With r2SCAN+rVV10, we obtain for the reaction [C2H5S]* + Mo(CO)6 → [C2H5S]Mo(CO)5* + CO at a full inhibitor layer of ethanethiol (bound by EtSH → C2H5S* + ½ H2; 5.0 per nm²), less one molecule per cell, on bare TiN(100) (1.78 nm² cell) a q_Bader of the reacting S atom at the transition state of -0.54 e, a q_Bader of the reacting Mo atom at the transition state of 1.44 e and a q_Bader of the reacting C atom at the transition state of 1.09 e.

With r2SCAN+rVV10, we obtain for the reaction [C2H4S2]H* + Ru(EtCp)2 → [C2H4S2]Ru(EtCp)* + EtCpH (Ru(EtCp)2 = bis(ethylcyclopentadienyl)ruthenium) at a full inhibitor layer of 1,2-ethanedithiol (bound by ethanedithiol → C2H5S2* + ½ H2; 6.1 per nm²), less one molecule per cell, on clean (111) surface of copper (1.48 nm² supercell) (remark: an unconfirmed saddle; the reference layer relaxed to a lower form) a q_Bader of the reacting S atom at the transition state of 0.03 e, a q_Bader of the reacting H atom at the transition state of -0.03 e, a q_Bader of the reacting Ru atom at the transition state of 0.69 e and a q_Bader of the reacting C atom at the transition state of -0.06 e.